Within DFT-PBE, Rb2KCs3Cl3Br3 (Cmm2, #35) (+3.6% biaxial strain in the (010) plane) is found to have an average electron effective mass of 0.36 m0.
Within MACE-MPA-0 (machine-learned potential), Sr2CuSbO6 (Fm-3m) (-1% uniaxial strain along [001]) is found to have an elastic strain energy of 0.477 meV/atom and an axial stress under uniaxial loading (tensile positive) of -1.232 GPa.
Ru2NbZrSi2 (Pm, #6) (at 8 GPa) was studied in DFT-PBEsol, where its V/N equals 14.5 Å^3/atom.
manganese phosphorus trisulfide (C2/m, #12) (+2.4% biaxial strain in the (001) plane) was studied in hybrid DFT (HSE06), where its total magnetic moment per atom equals 0.00 μ_B/atom.
Within DFT-PBE, a 2D slab of tungsten ditelluride (+2% uniaxial strain in its plane, at right angles to a shortest lattice vector) is found to have a work function Φ of 4.39 eV.
Within DFT-PBE, CoFe2Mn (P3m1, #156) is found to have a total magnetic moment per atom of 0.38 μ_B/atom.
Within LAK, ordered Hf0.4Ti0.6O2 (C2/m, #12) (remark: doubtful: it includes the strain energy of another functional's geometry) is found to have a heat of formation of -3.37 eV atom⁻¹.
SnPdNiAu (P3m1, #156) (-2.4% biaxial strain in the (11-20) plane) was studied in DFT-PBE, where its V/N equals 18.6 Å^3/atom.
Within PET-OMat-S (machine-learned potential), NbZrN2 (P-6m2, #187) (+3% uniaxial strain along [11-20]) is found to have a lowest zone-center optical phonon frequency (negative if imaginary) of 146.6 cm-1.
Within AM05, matlockite-type SrFCl (P4/nmm) is found to have a calculated bandgap of 5.85 eV.
Within PW91, HfZr2O6 (C2) (-1% uniaxial strain along [001]) is found to have a calculated bandgap of 4.63 eV.
Within RPBE, body-centered tetragonal zinc oxide (+1% uniaxial strain along [001]) is found to have an elastic strain energy of 0.402 meV/atom and an axial stress under uniaxial loading (tensile positive) of 0.860 GPa.